DFT results

Formula; Space group; System; Theory; Remark; Result; experiment
kesterite-type Cu2S4SnZn; -; (001) in-plane biaxial strain of +3.6%, no out-of-plane cell relaxation; DFT (PBEsol); -; lowest optical-branch frequency at the BZ center (negative for an imaginary mode) 78.00 cm-1; -
Au5Pt; Cmmm; under biaxial strain of -1.2% in the (100) plane; DFT (PBEsol); -; calculated electronic band gap 0.00 eV; -
AlIn3NP3; Cm; shear strain of +2.4% between the [100] and [010] directions; PET-MAD-S 1.6 (machine-learned potential); without LO-TO splitting; ω_max(Γ) 644 cm-1; -
InGaAl4N5As; Cm; -; DFT-LDA; -; density of electronic states g(E) within roughly 0.4 eV on either side of the Fermi level 0.058 states/eV per atom; -
NiSi2; Fm-3m; +3.6% biaxial strain in the (111) plane; DFT (PBEsol); -; electron-phonon resistivity at 300 K 12.3 uOhm cm; unstrained NiSi2 (Fm-3m): resistivity 50 μΩ cm (approximate value, silicide formed at 750 C)
HfO8PbZr2; I-42m; -; r2SCAN meta-GGA; -; "crystal density 8.250 g/cc; average nearest-neighbor distance 2.080 Å; length of lattice vector a 5.136 Å; c 10.62 Å; mean separation ⟨d⟩ between zirconium and its 4 closest neighbors 2.076 Å; mean separation ⟨d⟩ between hafnium and its 4 closest neighbors 2.103 Å"; -
PtRh3; Cmmm; -; r2SCAN meta-GGA; -; "isotropic aggregate VS 3.088 km s⁻¹; θD from the mean sound velocity 423.6 K"; -
ordered Rb2NaP0.5As0.5; P-6m2; -; PET-MAD-S 1.6 (machine-learned potential); -; compression modulus 15 GPa; -
Mn3FeCo2Ni2; C222; -; DFT (PBEsol); doubtful; atomic volume 10.7 A^3/atom; -
Ga2Ni2Sc; I4/mmm; -; SevenNet-0 (machine-learned potential); without LO-TO splitting; ω_max(Γ) 276 cm-1; -
ordered Ba0.5Sr0.5Cu2; P6/mmm; -; SCAN; -; density of electronic states g(E) within roughly 0.2 eV on either side of the Fermi level 0.427 states/eV per atom; -
BaKO6Ti2; Pmm2; -; DFT (PBEsol); -; electron-phonon resistivity at 300 K 56.6 uOhm cm; -